crystal  functional  remark  result
gas-phase reaction RuF₅ + H₂O₂ → Ru(OOH)F₄ + HF  transition-state theory with Eckart tunneling on ωB97M-V//ωB97X-D3(BJ) (ωB97X-V for some structures)  this method missed its lab check on rates; overstated, as the saddle lies below the reactants  log10 of the per-collision reaction probability at 100 °C in the high-pressure limit -0.1; log10 of the per-collision reaction probability at 200 °C in the high-pressure limit -0.5; log10 of the per-collision reaction probability at 300 °C in the high-pressure limit -1.0; log10 of the per-collision reaction probability at 400 °C in the high-pressure limit -1.4
the gas-phase abstraction Si(CH3)3(N(CH3)2) + O → Si(CH2)(CH3)2(N(CH3)2) + OH  transition-state theory with Eckart tunneling on ωB97M-V//ωB97X-D3(BJ)  -  log10 of the per-collision reaction probability at 100 °C in the high-pressure limit -4.9; log10 of the per-collision reaction probability at 200 °C in the high-pressure limit -4.6; log10 of the per-collision reaction probability at 300 °C in the high-pressure limit -4.4; log10 of the per-collision reaction probability at 400 °C in the high-pressure limit -4.2
the gas-phase protolysis MoH2(EtCp)2 + N2H4 → MoH(NH2NH)(EtCp)2 + H2  transition-state theory with Eckart tunneling on ωB97M-V//ωB97X-D3(BJ)  this method missed its lab check on rates  log10 of the per-collision reaction probability at 100 °C in the high-pressure limit -40.4; log10 of the per-collision reaction probability at 200 °C in the high-pressure limit -33.1; log10 of the per-collision reaction probability at 300 °C in the high-pressure limit -28.3; log10 of the per-collision reaction probability at 400 °C in the high-pressure limit -24.9
gas-phase ligand-exchange reaction HfI₄ + SiCl₄ → HfClI₃ + SiCl₃I  transition-state theory with Eckart tunneling on ωB97M-V//ωB97X-D3(BJ)  not checked against measurements  log10 of the per-collision reaction probability at 100 °C in the high-pressure limit -20.0; log10 of the per-collision reaction probability at 200 °C in the high-pressure limit -16.9; log10 of the per-collision reaction probability at 300 °C in the high-pressure limit -14.8; log10 of the per-collision reaction probability at 400 °C in the high-pressure limit -13.3
the gas-phase ligand exchange MoCp2Cl2 + Si2H6 → MoHCp2Cl + SiH3SiH2Cl  transition-state theory with Eckart tunneling on ωB97M-V//ωB97X-D3(BJ)  not checked against measurements  log10 of the per-collision reaction probability at 100 °C in the high-pressure limit -23.6; log10 of the per-collision reaction probability at 200 °C in the high-pressure limit -19.9; log10 of the per-collision reaction probability at 300 °C in the high-pressure limit -17.4; log10 of the per-collision reaction probability at 400 °C in the high-pressure limit -15.7
the gas-phase ligand exchange NiCl2 + SiH3N(CH3)2 → Ni(N(CH3)2)Cl + SiH3Cl  transition-state theory with Eckart tunneling on ωB97M-V//ωB97X-D3(BJ)  not checked against measurements; the pair may be trapped as a complex  log10 of the per-collision reaction probability at 100 °C in the high-pressure limit -6.7; log10 of the per-collision reaction probability at 200 °C in the high-pressure limit -6.4; log10 of the per-collision reaction probability at 300 °C in the high-pressure limit -6.1; log10 of the per-collision reaction probability at 400 °C in the high-pressure limit -5.9
gas-phase ligand exchange via proton transfer TiI₄ + HN(CH₃)₂ → Ti(N(CH₃)₂)I3 + HI  transition-state theory with Eckart tunneling on ωB97M-V//ωB97X-D3(BJ)  this method missed its lab check on rates  log10 of the per-collision reaction probability at 300 °C in the high-pressure limit -7.0
gas-phase abstraction W((CH3)3CN)2(N(CH3)2)2 + OH → W(CH3C(CH2)(CH3)N)((CH3)3CN)(N(CH3)2)2 + H2O  transition-state theory with Eckart tunneling on ωB97M-V//ωB97X-D3(BJ)  not checked against measurements; overstated, as the saddle lies below the reactants  log10 of the per-collision reaction probability at 100 °C in the high-pressure limit -3.0; log10 of the per-collision reaction probability at 200 °C in the high-pressure limit -3.3; log10 of the per-collision reaction probability at 300 °C in the high-pressure limit -3.5; log10 of the per-collision reaction probability at 400 °C in the high-pressure limit -3.5
gas-phase reaction RhCl₃F₃ + HCl → RhCl₄F₂ + HF  transition-state theory with Eckart tunneling on ωB97M-V//ωB97X-D3(BJ)  this method missed its lab check on rates; a ground state's spin is unsure; a species has a lower, rearranged form; overstated, as the saddle lies below the reactants  log10 of the per-collision reaction probability at 100 °C in the high-pressure limit -0.1; log10 of the per-collision reaction probability at 200 °C in the high-pressure limit -0.5; log10 of the per-collision reaction probability at 300 °C in the high-pressure limit -0.9; log10 of the per-collision reaction probability at 400 °C in the high-pressure limit -1.3
the gas-phase protolysis Ga(C2H5)(CH3O)2 + CH3OH → Ga(CH3O)3 + C2H6  transition-state theory with Eckart tunneling on ωB97M-V//ωB97X-D3(BJ)  this method missed its lab check on rates  log10 of the per-collision reaction probability at 100 °C in the high-pressure limit -13.9; log10 of the per-collision reaction probability at 200 °C in the high-pressure limit -12.3; log10 of the per-collision reaction probability at 300 °C in the high-pressure limit -11.1; log10 of the per-collision reaction probability at 400 °C in the high-pressure limit -10.3
gas-phase reaction GeCl(NH₂)₃ + NH₃ → Ge(NH₂)₄ + HCl  transition-state theory with Eckart tunneling on ωB97M-V//ωB97X-D3(BJ)  this method missed its lab check on rates  log10 of the per-collision reaction probability at 100 °C in the high-pressure limit -10.1; log10 of the per-collision reaction probability at 200 °C in the high-pressure limit -8.3; log10 of the per-collision reaction probability at 300 °C in the high-pressure limit -7.5; log10 of the per-collision reaction probability at 400 °C in the high-pressure limit -7.0
gas-phase ligand-exchange reaction RuOF₄ + SiH₂I₂ → RuOF₃I + SiH₂FI  transition-state theory with Eckart tunneling on ωB97M-V//ωB97X-D3(BJ)  not checked against measurements  log10 of the per-collision reaction probability at 100 °C in the high-pressure limit -9.1; log10 of the per-collision reaction probability at 200 °C in the high-pressure limit -8.3; log10 of the per-collision reaction probability at 300 °C in the high-pressure limit -7.8; log10 of the per-collision reaction probability at 400 °C in the high-pressure limit -7.4